Simulation summary

| Crystal | Space group | Theory | Result |
|---|---|---|---|
| Ba3MgTa2O9 | P-3m1 | r²SCAN | electronic contribution to the dielectric constant 4.25; ε_ionic 23.7; refractive index (RI) 2.06; double refraction 0.024; below-gap reflectance 0.120; electronic polarizability 25.5 Å³ per formula unit |
| BaSrMgP2 | Cmc21, orthorhombic | r2SCAN and r2SCAN+rVV10 | electronic contribution to the dielectric constant 7.21; ε_ionic 7.57; refractive index (RI) 2.69; double refraction 0.028; below-gap reflectance 0.209; electronic polarizability 22.8 Å³ per formula unit |
| CaCu2O4 | I41/a | r²SCAN | electronic contribution to the dielectric constant 8.08; ε_ionic 3.51; refractive index (RI) 2.84; double refraction 0.744; below-gap reflectance 0.230; electronic polarizability 12.8 Å³ per formula unit |
| PbC10N2H8Br2 | C2/m, monoclinic | HSE06 | electronic contribution to the dielectric constant 3.36; refractive index (RI) 1.83; double refraction 0.224; below-gap reflectance 0.086; electronic polarizability 32.3 Å³ per formula unit |
| MgNi2F6 | P-31m | r2SCAN+U and HSE06 | electronic contribution to the dielectric constant 2.26; ε_ionic 2.99; refractive index (RI) 1.50; double refraction 0.047; below-gap reflectance 0.041; electronic polarizability 6.91 Å³ per formula unit |
| Ba3MgTaNbO9 | P3m1, trigonal | HSE06 | electronic contribution to the dielectric constant 4.16; refractive index (RI) 2.04; double refraction 0.025; below-gap reflectance 0.117; electronic polarizability 25.2 Å³ per formula unit |
| beta-VO(PO4) | - | r²SCAN | electronic contribution to the dielectric constant 4.12; ε_ionic 6.74; refractive index (RI) 2.03; double refraction 0.213; below-gap reflectance 0.115; electronic polarizability 10.1 Å³ per formula unit |
| hexagonal YInO3 | P63cm, hexagonal | r²SCAN | electronic contribution to the dielectric constant 4.05; ε_ionic 8.58; refractive index (RI) 2.01; double refraction 0.029; below-gap reflectance 0.113; electronic polarizability 8.43 Å³ per formula unit |
| S4I2O15 | P1, triclinic | HSE06 | electronic contribution to the dielectric constant 3.06; refractive index (RI) 1.75; double refraction 0.314; below-gap reflectance 0.074; electronic polarizability 28.9 Å³ per formula unit |
| CuZn2WO6 | P1 | HSE06 | electronic contribution to the dielectric constant 4.73; refractive index (RI) 2.18; double refraction 0.152; below-gap reflectance 0.137; electronic polarizability 14.6 Å³ per formula unit |
| RbAlF4 | P4/mbm | r²SCAN | electronic contribution to the dielectric constant 2.02; ε_ionic 4.28; refractive index (RI) 1.42; double refraction 0.012; below-gap reflectance 0.030; electronic polarizability 4.99 Å³ per formula unit |
| SmEr3S6 | P21/m, monoclinic | r²SCAN | electronic contribution to the dielectric constant 6.36; ε_ionic 9.24; refractive index (RI) 2.52; double refraction 0.043; below-gap reflectance 0.187; electronic polarizability 35.1 Å³ per formula unit |